DFT results

crystal, space group, system, functional, remark, result
half-Heusler ScAuSn(110) surface, "F-43m, #216", 9.2 Å film, LDA, doubtful: it includes the strain energy of another functional's geometry, surface energy γ 1.67 J/m^2
BaSi2, P6/mmm, "(11-20) surface, 16.4 Å film", GGA-PBEsol, -, surface energy γ 0.49 J/m^2
VPt3, Pm-3m, "(111) surface, 6.8 Å film", r²SCAN, -, net spin moment 0.34 μ_B/atom
ordered Zn0.6Cd0.4S0.8Te0.2, "Imm2, #44", -, AM05, "doubtful: the pseudopotential, basis or grid may have caused an error", alloy formation enthalpy from the I-4m2 parent compounds Zn5S4Te and Cd5S4Te 6.401 meV/atom
In4GaAlN6, "Cm, #8", -, GGA-PBEsol, doubtful, static relative permittivity 14.3
Ca3SnSe4, "Pmmm, #47", "point defect Ca_Sn⁰, 32-atom cell, from the pure elements", r²SCAN, -, E_f -3.91 eV
Hf2Ga, "I4/mcm, #140", -, PW91, -, N(E) within ~0.4 eV of EF 0.933 states/eV per atom
W3Te2Se4, -, 2D form, Stillinger-Weber (force field), doubtful: the cell and its end members may not have kept one structure, alloy formation energy referenced to the corresponding WTe2 and WSe2 sheets 21.02 meV/atom